Formula	Space group	Case	Theory	Remark	Binding-energy shift of the Al 2p photoemission peak from its position in the defect-free material [eV]	Initial-state contribution to the Al 2p core-level shift relative to the perfect crystal [eV]	Core-hole screening component of the aluminum 2p XPS chemical shift vs. the defect-free crystal [eV]
α-Al2O3	R-3c	Hg on Al's site, charge -1, atom: Al with 6 O at 1.91 to 1.92 Å, 3.0 Å from the defect	r²SCAN ΔSCF	such values missed their lab check, which had only other elements	-0.72	-0.71	-0.01
AlN	-	Zr_Al, charge +1, atom: Al with 4 N at 1.88 to 1.96 Å, 4.9 Å from the defect	r²SCAN ΔSCF	such values missed their lab check, which had only other elements	0.58	0.61	-0.03